Relaxed structures from a DFT study of interstitial F at the Si core of the basal 30° Shockley partial in SiC (P63mc)

They can include metastable forms and reference structures, such as a clean host or a free molecule. Learned potentials proposed many of the starting structures, and made any amorphous part.

The defect in the perfect supercell (C448FSi448, charge +1), relaxed in r2SCAN:
897
Lattice="18.6574 -20.1532 -1.5388 18.6574 20.1532 1.5388 0 0 12.3107" pbc="T T T"
C 17.753 -15.618 0.032
Si 15.971 -15.06 0.008
Si 21.332 -15.079 0.011
C 15.982 -13.187 0.001
C 21.326 -13.201 0.005
Si 14.206 -12.573 0.001
Si 19.551 -12.561 0.006
Si 24.878 -12.592 0
C 14.212 -10.684 0
C 19.549 -10.676 0.002
C 24.877 -10.698 0
Si 10.662 -10.075 0.001
Si 15.99 -10.059 0.002
Si 21.327 -10.061 0.001
Si 26.655 -10.076 0
C 10.663 -8.187 0
C 15.992 -8.175 0.001
C 21.326 -8.176 0
C 26.655 -8.188 0
Si 7.112 -7.564 0
Si 12.439 -7.551 0.001
Si 28.431 -7.56 0
Si 17.77 -7.544 0.001
Si 23.103 -7.549 0
C 7.113 -5.668 0
C 12.439 -5.658 0.001
C 17.77 -5.653 0
C 23.103 -5.657 0
C 28.433 -5.665 0
Si 5.339 -5.053 0
Si 31.983 -5.052 0
Si 10.663 -5.038 0
Si 15.993 -5.032 0
Si 21.326 -5.032 0
Si 26.656 -5.038 0
C 5.336 -3.161 0
C 31.986 -3.159 0
C 10.662 -3.15 0
C 15.993 -3.145 0
C 21.326 -3.145 0
C 26.657 -3.15 0
Si 3.563 -2.544 0
Si 8.887 -2.521 0
Si 14.216 -2.516 0
Si 19.549 -2.515 0
Si 24.88 -2.517 0
Si 30.208 -2.523 0
C 35.458 -0.809 0
C 3.554 -0.642 0
C 8.884 -0.626 0
C 14.216 -0.623 0
C 19.549 -0.622 0
C 24.882 -0.624 0
C 30.216 -0.626 0
Si 5.336 -0.006 0
Si 10.662 -0.001 0
Si 15.994 0 0
Si 21.326 0 0
Si 26.658 -0.001 0
Si 31.991 -0.003 0
Si 17.739 -17.465 0.074
C 18.66 -18.257 1.515
Si 20.437 -17.619 1.539
C 15.106 -15.734 1.538
C 20.432 -15.722 1.537
C 13.328 -13.221 1.539
C 18.664 -13.187 1.549
C 23.988 -13.223 1.539
Si 16.88 -12.57 1.543
Si 22.217 -12.578 1.544
C 11.551 -10.698 1.539
C 16.881 -10.682 1.54
C 22.214 -10.688 1.541
Si 13.325 -10.067 1.541
Si 18.659 -10.058 1.542
Si 23.992 -10.069 1.54
C 7.999 -8.192 1.54
C 13.327 -8.181 1.54
C 18.659 -8.174 1.54
C 23.991 -8.183 1.539
C 29.319 -8.193 1.539
Si 9.775 -7.558 1.539
Si 25.768 -7.555 1.539
Si 15.103 -7.547 1.54
Si 20.437 -7.546 1.539
C 9.775 -5.663 1.539
C 15.104 -5.655 1.539
C 20.436 -5.654 1.539
C 25.768 -5.661 1.539
C 31.097 -5.671 1.54
Si 8 -5.043 1.539
Si 13.327 -5.034 1.54
Si 18.659 -5.031 1.539
Si 23.991 -5.035 1.539
Si 29.319 -5.043 1.539
C 7.998 -3.153 1.539
C 29.322 -3.153 1.539
C 13.327 -3.147 1.539
C 18.66 -3.144 1.539
C 23.992 -3.147 1.539
Si 6.224 -2.525 1.54
Si 11.551 -2.518 1.539
Si 16.882 -2.515 1.539
Si 22.215 -2.516 1.539
Si 27.544 -2.52 1.539
Si 32.864 -2.535 1.545
C 6.219 -0.629 1.539
C 11.549 -0.624 1.539
C 16.883 -0.622 1.539
C 22.216 -0.622 1.539
C 27.548 -0.625 1.539
C 32.879 -0.631 1.542
Si 2.668 -0.02 1.53
Si 7.998 -0.002 1.539
Si 13.328 0 1.539
Si 18.66 0 1.539
Si 23.992 0 1.539
Si 29.324 -0.002 1.539
Si 34.659 -0.029 1.536
C 2.657 1.883 1.535
C 7.994 1.886 1.539
C 13.326 1.887 1.539
C 18.66 1.888 1.539
C 23.993 1.888 1.539
C 29.327 1.887 1.538
C 34.685 1.891 1.524
Si 4.449 2.518 1.542
Si 9.774 2.518 1.539
Si 15.104 2.517 1.539
Si 20.437 2.517 1.539
Si 25.77 2.518 1.539
Si 31.102 2.521 1.537
C 4.439 4.416 1.54
C 9.771 4.412 1.539
C 15.103 4.41 1.539
C 20.437 4.411 1.539
C 25.77 4.412 1.539
C 31.101 4.416 1.538
Si 7.996 5.038 1.539
Si 13.327 5.033 1.539
Si 18.659 5.032 1.539
Si 23.992 5.034 1.539
Si 29.321 5.039 1.539
C 7.995 6.926 1.539
C 13.326 6.921 1.539
C 18.659 6.92 1.539
C 23.992 6.922 1.539
C 29.321 6.928 1.539
Si 16.882 7.548 1.539
Si 22.214 7.55 1.539
Si 11.55 7.552 1.539
Si 27.544 7.556 1.539
C 11.549 9.447 1.539
C 16.882 9.442 1.539
C 22.215 9.444 1.539
C 27.544 9.451 1.539
Si 13.326 10.065 1.539
Si 18.66 10.06 1.539
Si 23.992 10.066 1.539
C 18.66 11.95 1.539
C 13.325 11.954 1.539
C 23.993 11.954 1.539
Si 15.101 12.574 1.539
Si 20.437 12.576 1.539
C 15.101 14.467 1.539
C 20.438 14.476 1.539
Si 18.66 15.084 1.539
C 18.657 17.014 1.539
Si 16.794 17.503 1.539
Si 18.646 19.466 1.539
Si 18.664 -15.059 1.562
C 0.915 -0.732 1.576
Si 17.774 -17.629 3.079
C 17.774 -15.731 3.079
Si 15.994 -15.107 3.079
Si 21.327 -15.103 3.08
C 15.995 -13.219 3.078
C 21.325 -13.215 3.079
Si 14.215 -12.588 3.078
Si 19.553 -12.569 3.085
Si 24.88 -12.592 3.078
C 14.217 -10.694 3.078
C 19.55 -10.681 3.081
C 24.878 -10.698 3.078
Si 10.663 -10.076 3.078
Si 15.992 -10.064 3.079
Si 21.327 -10.062 3.08
Si 26.655 -10.076 3.078
C 10.663 -8.187 3.078
C 15.992 -8.178 3.079
C 21.326 -8.177 3.078
C 26.655 -8.188 3.078
Si 7.111 -7.563 3.078
Si 12.439 -7.552 3.079
Si 28.431 -7.56 3.078
Si 17.769 -7.545 3.078
Si 23.103 -7.55 3.078
C 7.111 -5.667 3.078
C 12.439 -5.659 3.078
C 17.77 -5.653 3.078
C 23.103 -5.657 3.078
C 28.432 -5.665 3.078
Si 31.981 -5.052 3.081
Si 5.337 -5.049 3.079
Si 10.663 -5.038 3.078
Si 15.993 -5.031 3.078
Si 21.326 -5.032 3.078
Si 26.655 -5.038 3.078
C 5.336 -3.157 3.079
C 31.982 -3.159 3.082
C 10.662 -3.15 3.078
C 15.993 -3.145 3.078
C 21.326 -3.145 3.078
C 26.657 -3.15 3.078
Si 3.565 -2.531 3.083
Si 8.887 -2.52 3.078
Si 14.216 -2.516 3.078
Si 19.549 -2.515 3.078
Si 24.88 -2.517 3.078
Si 30.206 -2.523 3.079
C 3.552 -0.63 3.074
C 8.883 -0.626 3.078
C 14.216 -0.623 3.078
C 19.549 -0.622 3.078
C 24.882 -0.624 3.078
C 30.213 -0.627 3.078
C 35.541 -0.644 3.075
Si 5.333 -0.004 3.078
Si 10.662 -0.001 3.078
Si 15.994 0 3.078
Si 21.326 0 3.078
Si 26.658 -0.001 3.078
Si 31.987 -0.004 3.079
C 5.329 1.886 3.079
C 10.66 1.887 3.078
C 15.993 1.887 3.078
C 21.327 1.888 3.078
C 26.66 1.887 3.077
C 31.994 1.886 3.074
Si 7.11 2.519 3.078
Si 12.439 2.517 3.078
Si 17.771 2.517 3.078
Si 23.104 2.517 3.078
Si 28.436 2.519 3.077
Si 33.766 2.52 3.073
C 7.106 4.414 3.078
C 12.437 4.411 3.078
C 17.77 4.41 3.078
C 23.104 4.411 3.078
C 28.436 4.413 3.078
Si 5.333 5.042 3.079
Si 10.661 5.035 3.078
Si 15.993 5.032 3.078
Si 21.326 5.033 3.078
Si 26.657 5.036 3.078
Si 31.983 5.043 3.079
C 10.661 6.923 3.078
C 15.993 6.92 3.078
C 21.326 6.921 3.078
C 26.657 6.924 3.078
Si 14.216 7.55 3.078
Si 19.548 7.548 3.078
Si 8.885 7.556 3.078
Si 24.88 7.552 3.078
Si 30.207 7.561 3.079
C 14.215 9.444 3.078
C 19.549 9.443 3.078
C 24.88 9.447 3.078
C 8.884 9.451 3.078
Si 10.662 10.072 3.078
Si 15.993 10.062 3.078
Si 21.326 10.064 3.078
Si 26.656 10.073 3.078
C 15.992 11.951 3.079
C 21.327 11.954 3.078
Si 12.438 12.586 3.078
Si 17.771 12.574 3.078
Si 23.107 12.579 3.078
C 17.77 14.474 3.078
C 23.111 14.472 3.078
Si 15.98 15.067 3.091
Si 21.338 15.078 3.081
C 15.972 16.942 3.103
C 21.347 16.961 3.083
Si 19.584 17.539 3.14
C 18.662 -18.266 4.616
Si 20.438 -17.629 4.617
C 15.109 -15.737 4.617
C 20.437 -15.733 4.617
Si 18.662 -15.103 4.617
C 13.33 -13.224 4.617
C 18.661 -13.215 4.617
C 23.99 -13.223 4.617
Si 16.883 -12.584 4.617
Si 22.216 -12.585 4.617
C 11.552 -10.699 4.617
C 16.883 -10.69 4.617
C 22.214 -10.692 4.617
Si 13.327 -10.071 4.617
Si 18.659 -10.059 4.617
Si 23.992 -10.071 4.617
C 7.999 -8.191 4.617
C 13.328 -8.183 4.617
C 18.658 -8.175 4.617
C 23.991 -8.184 4.617
C 29.319 -8.193 4.617
Si 9.775 -7.557 4.617
Si 25.767 -7.555 4.617
Si 15.104 -7.548 4.617
Si 20.436 -7.546 4.617
C 9.774 -5.663 4.617
C 15.104 -5.656 4.617
C 20.436 -5.654 4.617
C 25.768 -5.661 4.616
C 31.094 -5.67 4.618
Si 7.999 -5.042 4.617
Si 13.328 -5.034 4.617
Si 18.659 -5.031 4.617
Si 23.991 -5.035 4.616
Si 29.318 -5.043 4.617
C 7.998 -3.152 4.617
C 29.32 -3.153 4.617
C 13.327 -3.147 4.617
C 18.66 -3.144 4.617
C 23.992 -3.147 4.616
Si 6.223 -2.523 4.618
Si 11.551 -2.518 4.617
Si 16.882 -2.515 4.617
Si 22.215 -2.516 4.616
Si 27.543 -2.52 4.617
Si 32.871 -2.527 4.618
C 0.884 -0.626 4.611
C 6.217 -0.627 4.617
C 11.549 -0.624 4.617
C 16.883 -0.622 4.617
C 22.216 -0.622 4.616
C 27.547 -0.625 4.617
C 32.877 -0.63 4.616
Si 2.664 -0.001 4.614
Si 7.997 -0.002 4.617
Si 13.328 0 4.617
Si 18.66 0 4.617
Si 23.992 0 4.616
Si 29.323 -0.002 4.617
Si 34.65 -0.006 4.616
C 2.663 1.89 4.613
C 7.994 1.887 4.617
C 13.326 1.887 4.617
C 18.66 1.888 4.617
C 23.994 1.888 4.616
C 29.327 1.887 4.616
C 34.658 1.887 4.613
Si 4.443 2.522 4.617
Si 9.773 2.518 4.617
Si 15.104 2.517 4.617
Si 20.437 2.517 4.617
Si 25.77 2.518 4.617
Si 31.102 2.52 4.616
C 4.442 4.417 4.617
C 9.772 4.412 4.617
C 15.103 4.41 4.617
C 20.437 4.411 4.617
C 25.77 4.412 4.617
C 31.1 4.414 4.617
Si 7.997 5.038 4.617
Si 13.327 5.033 4.617
Si 18.659 5.032 4.617
Si 23.992 5.034 4.617
Si 29.321 5.038 4.617
C 7.996 6.926 4.617
C 13.326 6.921 4.617
C 18.659 6.92 4.617
C 23.992 6.922 4.617
C 29.322 6.926 4.617
Si 16.882 7.548 4.617
Si 11.55 7.552 4.617
Si 22.214 7.55 4.617
Si 27.544 7.556 4.617
C 11.549 9.446 4.617
C 16.882 9.442 4.617
C 22.215 9.445 4.617
C 27.544 9.451 4.617
Si 13.326 10.065 4.617
Si 18.659 10.062 4.617
Si 23.992 10.068 4.617
C 13.324 11.953 4.617
C 18.659 11.952 4.618
C 23.992 11.956 4.618
Si 15.1 12.573 4.622
Si 20.438 12.577 4.619
C 15.098 14.464 4.627
C 20.438 14.472 4.619
Si 18.656 15.076 4.628
C 18.652 16.96 4.637
Si 16.878 17.605 4.619
Si 18.649 20.141 4.607
Si 19.552 -12.57 6.149
Si 17.774 -17.629 6.153
C 17.774 -15.731 6.155
Si 15.994 -15.107 6.155
Si 21.327 -15.103 6.153
C 15.995 -13.219 6.156
C 21.325 -13.215 6.154
Si 14.216 -12.588 6.155
Si 24.88 -12.592 6.155
C 14.217 -10.694 6.156
C 19.55 -10.681 6.152
C 24.878 -10.698 6.155
Si 10.663 -10.076 6.155
Si 15.992 -10.064 6.154
Si 21.327 -10.062 6.154
Si 26.655 -10.077 6.155
C 10.663 -8.187 6.155
C 15.992 -8.178 6.155
C 21.326 -8.177 6.155
C 26.654 -8.188 6.155
Si 7.11 -7.561 6.155
Si 12.439 -7.552 6.155
Si 28.431 -7.56 6.155
Si 17.769 -7.545 6.155
Si 23.103 -7.55 6.155
C 7.109 -5.665 6.155
C 12.439 -5.659 6.155
C 17.77 -5.653 6.155
C 23.103 -5.657 6.155
C 28.431 -5.665 6.155
Si 5.334 -5.045 6.155
Si 10.663 -5.038 6.155
Si 15.993 -5.031 6.155
Si 21.326 -5.032 6.155
Si 26.655 -5.038 6.155
Si 31.982 -5.048 6.155
C 5.331 -3.154 6.155
C 26.656 -3.15 6.155
C 31.985 -3.157 6.155
C 10.662 -3.149 6.155
C 15.993 -3.145 6.155
C 21.326 -3.145 6.155
Si 3.557 -2.524 6.155
Si 8.887 -2.52 6.155
Si 14.216 -2.516 6.155
Si 19.549 -2.515 6.155
Si 24.879 -2.517 6.155
Si 30.208 -2.523 6.155
C 3.549 -0.626 6.155
C 8.883 -0.625 6.155
C 14.216 -0.623 6.155
C 19.549 -0.622 6.155
C 24.882 -0.624 6.155
C 30.213 -0.627 6.155
C 35.539 -0.631 6.155
Si 5.33 -0.002 6.155
Si 10.662 -0.001 6.155
Si 15.994 0 6.155
Si 21.326 0 6.155
Si 26.658 -0.001 6.155
Si 31.987 -0.004 6.155
C 5.328 1.888 6.155
C 10.66 1.887 6.155
C 15.993 1.887 6.155
C 21.327 1.888 6.155
C 26.66 1.887 6.155
C 31.992 1.886 6.155
Si 7.108 2.519 6.155
Si 12.438 2.517 6.155
Si 17.771 2.517 6.155
Si 23.104 2.517 6.155
Si 28.436 2.519 6.155
Si 33.765 2.52 6.155
C 7.106 4.414 6.155
C 12.437 4.411 6.155
C 17.77 4.41 6.155
C 23.104 4.411 6.155
C 28.435 4.413 6.155
Si 5.333 5.042 6.155
Si 10.661 5.035 6.155
Si 15.993 5.032 6.155
Si 21.326 5.032 6.155
Si 26.657 5.036 6.155
Si 31.987 5.041 6.156
C 10.661 6.923 6.155
C 15.993 6.92 6.155
C 21.326 6.921 6.155
C 26.657 6.924 6.155
Si 14.215 7.549 6.156
Si 19.549 7.548 6.155
Si 8.886 7.557 6.155
Si 24.88 7.553 6.156
Si 30.209 7.56 6.156
C 14.215 9.443 6.156
C 19.549 9.443 6.155
C 24.88 9.447 6.156
C 8.885 9.451 6.155
Si 10.662 10.072 6.155
Si 15.993 10.061 6.157
Si 21.326 10.065 6.156
Si 26.656 10.073 6.156
C 15.992 11.948 6.158
C 21.326 11.954 6.157
Si 12.437 12.587 6.156
Si 17.768 12.575 6.159
Si 23.103 12.587 6.156
C 17.766 14.469 6.161
C 23.102 14.484 6.156
Si 15.989 15.095 6.159
Si 21.326 15.102 6.157
C 15.992 16.989 6.158
C 21.323 16.996 6.156
Si 19.547 17.623 6.162
C 18.66 -18.257 7.716
Si 20.437 -17.619 7.695
C 15.106 -15.734 7.696
C 20.432 -15.722 7.697
Si 18.664 -15.06 7.672
C 13.328 -13.221 7.694
C 18.664 -13.187 7.684
C 23.988 -13.223 7.694
Si 16.88 -12.571 7.691
Si 22.217 -12.578 7.69
C 11.551 -10.698 7.694
C 16.881 -10.682 7.693
C 22.214 -10.688 7.692
Si 13.325 -10.067 7.693
Si 18.659 -10.058 7.691
Si 23.992 -10.07 7.694
C 7.999 -8.191 7.694
C 13.327 -8.181 7.693
C 18.659 -8.174 7.693
C 23.991 -8.183 7.694
C 29.318 -8.193 7.694
Si 9.775 -7.557 7.694
Si 25.768 -7.555 7.694
Si 15.104 -7.547 7.693
Si 20.437 -7.546 7.694
C 9.775 -5.663 7.694
C 15.104 -5.655 7.694
C 20.437 -5.654 7.694
C 25.768 -5.661 7.694
C 31.094 -5.67 7.693
Si 7.999 -5.041 7.694
Si 13.328 -5.034 7.694
Si 18.659 -5.031 7.694
Si 23.991 -5.035 7.694
Si 29.318 -5.043 7.694
C 7.998 -3.152 7.694
C 29.32 -3.153 7.693
C 13.327 -3.147 7.694
C 18.66 -3.144 7.694
C 23.992 -3.147 7.694
Si 6.223 -2.523 7.693
Si 11.551 -2.518 7.694
Si 16.882 -2.515 7.694
Si 22.215 -2.516 7.694
Si 27.543 -2.52 7.694
Si 32.871 -2.527 7.693
C 0.884 -0.626 7.7
C 6.217 -0.627 7.694
C 11.549 -0.624 7.694
C 16.883 -0.622 7.694
C 22.216 -0.622 7.694
C 27.547 -0.625 7.694
C 32.877 -0.63 7.694
Si 2.664 -0.001 7.697
Si 7.997 -0.002 7.694
Si 13.328 0 7.694
Si 18.66 0 7.694
Si 23.992 0 7.694
Si 29.323 -0.002 7.694
Si 34.65 -0.007 7.694
C 2.663 1.89 7.698
C 7.994 1.887 7.694
C 13.326 1.887 7.694
C 18.66 1.888 7.694
C 23.994 1.888 7.694
C 29.327 1.887 7.695
C 34.658 1.887 7.698
Si 4.444 2.522 7.694
Si 9.773 2.518 7.694
Si 15.104 2.517 7.694
Si 20.437 2.517 7.694
Si 25.77 2.518 7.694
Si 31.102 2.52 7.695
C 4.442 4.417 7.694
C 9.772 4.412 7.694
C 15.103 4.41 7.694
C 20.437 4.411 7.694
C 25.77 4.412 7.694
C 31.1 4.414 7.694
Si 7.997 5.038 7.694
Si 13.327 5.033 7.694
Si 18.66 5.032 7.694
Si 23.992 5.034 7.694
Si 29.321 5.038 7.694
C 7.996 6.926 7.694
C 13.326 6.921 7.694
C 18.66 6.92 7.694
C 23.992 6.922 7.694
C 29.322 6.926 7.694
Si 16.882 7.547 7.694
Si 11.55 7.553 7.694
Si 22.215 7.55 7.694
Si 27.544 7.556 7.694
C 11.549 9.447 7.694
C 16.883 9.44 7.694
C 22.215 9.444 7.694
C 27.545 9.451 7.694
Si 13.326 10.067 7.694
Si 18.66 10.061 7.694
Si 23.991 10.069 7.694
C 18.66 11.95 7.694
C 13.326 11.956 7.694
C 23.991 11.959 7.694
Si 15.102 12.581 7.694
Si 20.436 12.582 7.694
C 15.101 14.477 7.694
C 20.435 14.48 7.694
Si 18.658 15.098 7.694
C 18.657 16.993 7.694
Si 16.879 17.624 7.694
Si 18.656 20.15 7.694
Si 17.74 -17.47 9.16
C 17.754 -15.622 9.203
Si 15.972 -15.062 9.226
Si 21.332 -15.079 9.222
C 15.983 -13.188 9.232
C 21.326 -13.201 9.228
Si 14.206 -12.573 9.233
Si 19.551 -12.562 9.227
Si 24.878 -12.592 9.233
C 14.212 -10.684 9.233
C 19.549 -10.677 9.231
C 24.877 -10.698 9.233
Si 10.662 -10.075 9.232
Si 15.99 -10.059 9.232
Si 21.327 -10.061 9.232
Si 26.655 -10.076 9.233
C 10.663 -8.187 9.233
C 15.992 -8.175 9.232
C 21.326 -8.176 9.233
C 26.655 -8.188 9.233
Si 7.111 -7.563 9.232
Si 12.439 -7.551 9.232
Si 28.431 -7.56 9.233
Si 17.77 -7.544 9.232
Si 23.103 -7.549 9.233
C 7.111 -5.667 9.232
C 12.439 -5.658 9.233
C 17.77 -5.653 9.233
C 23.103 -5.657 9.233
C 28.432 -5.665 9.233
Si 31.981 -5.052 9.23
Si 5.336 -5.049 9.232
Si 10.663 -5.038 9.233
Si 15.993 -5.032 9.233
Si 21.326 -5.032 9.233
Si 26.655 -5.038 9.233
C 5.336 -3.157 9.232
C 31.982 -3.159 9.229
C 10.662 -3.149 9.233
C 15.993 -3.145 9.233
C 21.326 -3.145 9.233
C 26.657 -3.15 9.233
Si 3.565 -2.53 9.227
Si 8.887 -2.52 9.233
Si 14.216 -2.516 9.233
Si 19.549 -2.515 9.233
Si 24.88 -2.517 9.233
Si 30.206 -2.523 9.231
C 3.552 -0.629 9.237
C 8.883 -0.626 9.233
C 14.216 -0.623 9.233
C 19.549 -0.622 9.233
C 24.882 -0.624 9.233
C 30.213 -0.627 9.233
C 35.541 -0.644 9.236
Si 5.333 -0.004 9.233
Si 10.662 -0.001 9.233
Si 15.994 0 9.233
Si 21.326 0 9.233
Si 26.658 -0.001 9.233
Si 31.987 -0.004 9.232
C 5.33 1.886 9.232
C 10.66 1.887 9.233
C 15.993 1.887 9.233
C 21.327 1.888 9.233
C 26.66 1.887 9.233
C 31.994 1.886 9.237
Si 7.11 2.519 9.233
Si 12.438 2.517 9.233
Si 17.771 2.517 9.233
Si 23.104 2.517 9.233
Si 28.436 2.519 9.234
Si 33.766 2.519 9.238
C 7.106 4.414 9.233
C 12.437 4.411 9.233
C 17.77 4.41 9.233
C 23.104 4.411 9.233
C 28.436 4.413 9.233
Si 5.333 5.042 9.231
Si 10.661 5.035 9.233
Si 15.993 5.032 9.233
Si 21.326 5.033 9.233
Si 26.657 5.036 9.233
Si 31.983 5.043 9.232
C 10.661 6.923 9.233
C 15.993 6.92 9.233
C 21.326 6.921 9.233
C 26.657 6.924 9.233
Si 14.215 7.549 9.233
Si 19.549 7.548 9.233
Si 8.885 7.556 9.233
Si 24.88 7.553 9.233
Si 30.207 7.561 9.232
C 14.215 9.443 9.233
C 19.549 9.443 9.233
C 24.88 9.447 9.232
C 8.884 9.451 9.233
Si 10.662 10.072 9.233
Si 15.993 10.061 9.232
Si 21.326 10.065 9.232
Si 26.656 10.073 9.233
C 15.992 11.948 9.231
C 21.326 11.954 9.232
Si 12.437 12.587 9.232
Si 17.768 12.575 9.23
Si 23.103 12.587 9.233
C 17.766 14.469 9.227
C 23.102 14.484 9.233
Si 15.989 15.095 9.23
Si 21.326 15.102 9.232
C 15.992 16.989 9.231
C 21.323 16.996 9.232
Si 19.547 17.623 9.227
C 0.913 -0.728 10.737
F 18.306 -19.197 10.791
C 18.674 -17.75 10.772
Si 20.524 -17.541 10.772
C 15.114 -15.719 10.772
C 20.447 -15.669 10.772
Si 18.653 -15.041 10.772
C 13.326 -13.216 10.772
C 18.659 -13.176 10.772
C 23.987 -13.223 10.772
Si 16.874 -12.56 10.772
Si 22.216 -12.578 10.772
C 11.55 -10.697 10.772
C 16.88 -10.675 10.772
C 22.213 -10.687 10.772
Si 13.323 -10.064 10.772
Si 18.659 -10.056 10.772
Si 23.991 -10.069 10.772
C 7.999 -8.192 10.771
C 13.326 -8.179 10.772
C 18.659 -8.173 10.772
C 23.991 -8.183 10.772
C 29.319 -8.193 10.772
Si 9.775 -7.558 10.772
Si 25.768 -7.555 10.772
Si 15.104 -7.546 10.772
Si 20.437 -7.545 10.772
C 9.775 -5.663 10.772
C 15.104 -5.655 10.772
C 20.437 -5.654 10.772
C 25.768 -5.661 10.772
C 31.097 -5.671 10.771
Si 8 -5.043 10.771
Si 13.327 -5.034 10.772
Si 18.659 -5.031 10.772
Si 23.991 -5.035 10.772
Si 29.319 -5.043 10.772
C 7.998 -3.153 10.772
C 29.322 -3.153 10.772
C 13.327 -3.147 10.772
C 18.66 -3.144 10.772
C 23.992 -3.147 10.772
Si 6.224 -2.525 10.771
Si 11.551 -2.518 10.772
Si 16.882 -2.515 10.772
Si 22.215 -2.516 10.772
Si 27.544 -2.52 10.772
Si 32.864 -2.535 10.766
C 6.218 -0.628 10.772
C 11.549 -0.624 10.772
C 16.882 -0.622 10.772
C 22.216 -0.622 10.772
C 27.548 -0.625 10.772
C 32.879 -0.631 10.769
Si 2.668 -0.019 10.781
Si 7.998 -0.002 10.772
Si 13.328 -0.001 10.772
Si 18.66 0 10.772
Si 23.992 0 10.772
Si 29.324 -0.002 10.772
Si 34.659 -0.03 10.775
C 2.658 1.883 10.776
C 7.994 1.886 10.772
C 13.326 1.887 10.772
C 18.66 1.888 10.772
C 23.993 1.888 10.772
C 29.327 1.887 10.773
C 34.685 1.89 10.788
Si 4.45 2.519 10.768
Si 9.774 2.518 10.772
Si 15.104 2.517 10.772
Si 20.437 2.517 10.772
Si 25.77 2.518 10.772
Si 31.102 2.521 10.774
C 4.439 4.416 10.771
C 9.771 4.412 10.772
C 15.103 4.41 10.772
C 20.437 4.411 10.772
C 25.77 4.412 10.772
C 31.101 4.416 10.773
Si 7.996 5.038 10.772
Si 13.327 5.033 10.772
Si 18.659 5.032 10.772
Si 23.992 5.034 10.772
Si 29.321 5.039 10.772
C 7.995 6.926 10.772
C 13.326 6.921 10.772
C 18.659 6.92 10.772
C 23.992 6.922 10.772
C 29.321 6.928 10.772
Si 16.882 7.548 10.772
Si 11.55 7.552 10.772
Si 22.215 7.55 10.772
Si 27.544 7.557 10.771
C 11.549 9.446 10.772
C 16.882 9.442 10.771
C 22.215 9.445 10.771
C 27.544 9.451 10.771
Si 13.326 10.065 10.771
Si 18.659 10.062 10.771
Si 23.992 10.068 10.771
C 13.324 11.953 10.771
C 18.659 11.952 10.771
C 23.992 11.957 10.77
Si 15.1 12.573 10.767
Si 20.438 12.577 10.77
C 15.098 14.464 10.761
C 20.437 14.472 10.77
Si 18.656 15.077 10.761
C 18.652 16.961 10.752
Si 16.878 17.605 10.769
Si 18.649 20.141 10.782
Si 19.584 17.54 12.249
C 5.328 1.885 12.311
C 10.66 1.887 12.311
C 15.993 1.887 12.311
C 21.327 1.888 12.311
C 26.66 1.887 12.311
C 32 1.889 12.311
Si 7.11 2.519 12.311
Si 12.439 2.517 12.311
Si 17.771 2.517 12.311
Si 23.104 2.517 12.311
Si 28.435 2.519 12.311
Si 33.772 2.535 12.311
C 7.105 4.413 12.311
C 12.437 4.411 12.311
C 17.77 4.41 12.311
C 23.104 4.411 12.311
C 28.435 4.413 12.311
Si 5.331 5.042 12.311
Si 10.661 5.035 12.311
Si 15.993 5.032 12.311
Si 21.326 5.033 12.311
Si 26.657 5.036 12.311
Si 31.984 5.048 12.311
C 10.66 6.923 12.311
C 15.993 6.92 12.311
C 21.326 6.921 12.31
C 26.657 6.924 12.311
Si 14.216 7.55 12.311
Si 19.548 7.548 12.31
Si 8.885 7.557 12.311
Si 24.88 7.553 12.31
Si 30.206 7.563 12.311
C 14.215 9.444 12.31
C 19.549 9.443 12.31
C 24.88 9.447 12.31
C 8.884 9.451 12.311
Si 10.661 10.072 12.311
Si 15.993 10.062 12.31
Si 21.326 10.064 12.31
Si 26.656 10.073 12.31
C 15.992 11.951 12.309
C 21.327 11.954 12.31
Si 12.438 12.586 12.31
Si 17.771 12.574 12.311
Si 23.107 12.579 12.31
C 17.77 14.474 12.31
C 23.11 14.473 12.31
Si 15.98 15.067 12.297
Si 21.338 15.078 12.307
C 15.972 16.942 12.286
C 21.346 16.962 12.306
